First-principles data

[RPA+rSE@PBEsol//r²SCAN+rVV10] HCl adsorbed on bare InP(110), coverage 0.68 per nm², intact (remark: not checked against measurements; at best metastable, as a reacted form is lower in r2SCAN+rVV10): adsorption energy (negative if bound) = -0.31 eV
[RPBE-D3//r²SCAN+rVV10] Al(iPr)3 adsorbed on hydroxylated α-Al2O3(0001), with 15.3 bridging OH per nm², not dissociated, surface concentration 0.73E14 cm-2 (remark: not checked against measurements): adsorption energy (negative if bound) = -1.50 eV
[HSE06-D3//r²SCAN+rVV10] SiMe3Cl adsorbed on Si0.5Ge0.5(100), with OH on each dimer's Si and H on its Ge, on alternate sides of the row, coverage 0.82 per nm², intact (remark: not checked against measurements; one random arrangement of the alloy): adsorption energy (negative if bound) = -0.63 eV
[rev-vdW-DF2//r²SCAN+rVV10] CF2 on non-crystalline SiO2 with 4.1 F per nm², not dissociated, surface concentration 0.69E14 cm-2 (remark: not checked against measurements; one small patch, and a learned potential made the glass; the surface is metastable, as it has a lower form; at best metastable, as a reacted form is lower in r2SCAN+rVV10): adsorption energy (negative if bound) = -0.25 eV